{"formula": "WSi2", "sg": "I4/mmm", "case": "interstitial C, under 1 bar each of CH4 and H2, if no compound forms", "xc": "r2SCAN+rVV10 on rescaled r2SCAN geometries", "remark": "not checked against measurements", "log10 of the equilibrium concentration of dissolved C in atoms per host atom at 100 °C": -70.4, "log10 of the equilibrium concentration of dissolved C in atoms per host atom at 400 °C": -36.5, "log10 of the equilibrium concentration of dissolved C in atoms per host atom at 800 °C": -20.5}